{"compound": "a-SiO2 (4.1 OH/nm²)", "system": "HfCl4 adsorbed on a full inhibitor layer of butyl(dimethylamino)dimethylsilane (bound by SiMe2(nBu)(NMe2) + H* → SiC6H15* + C2H7N; 2.1 per nm²), surface cell area 1.45 nm², p = 10 Pa", "method": "transition-state theory on r2SCAN+rVV10", "remark": "not checked against measurements; one patch of a glass that a learned potential made; the slab has a lower form; with estimated vibrations", "log10(equilibrium coverage) of the molecularly adsorbed species at 250 °C, as a fraction of sites and with reactions neglected": -5.5}